C1 N1 Ru1 V3 [C2] by rev-vdW-DF2 -> computed energy gap 0.00 eV
AgIn3 [P-6m2], (11-20) surface, 4.8 Å film by SCAN+rVV10 -> average DOS within approximately ±0.2 eV of the Fermi level 0.460 states/eV per atom
N2 S2 Si1 V2 [P-6m2] by PBEsol -> enthalpy of formation -1.00 eV per atom
As4 La2 Ni1 Rh3 [P-4m2] by PET-OMat-S (machine-learned potential) -> K<sub>0</sub> 122 GPa
corundum-type Ti<sub>2</sub>O<sub>3</sub> [R-3c], substitutional Al on the Ti site, 1 of 16 replaced by PBEsol -> average DOS within approximately ±0.4 eV of the Fermi level 0.531 states/eV per atom
C1 O8 Rb3 V1 [Cm] by SG4 -> computed maximum bandgap in the neighbourhood of the Fermi energy 2.278 eV, computed HOMO-LUMO gap 2.278 eV
(110) Ag1 Ca3 Pd2 surface [P4/mmm], slab thickness = 5.0 Å by BEEF-vdW -> electron work function 2.79 eV
V2Mo [I4/mmm], (110) surface, 8.5 Å film by HSE06 (remark: doubtful: it includes the strain energy of another functional's geometry) -> surface energy σ 2.74 J/m2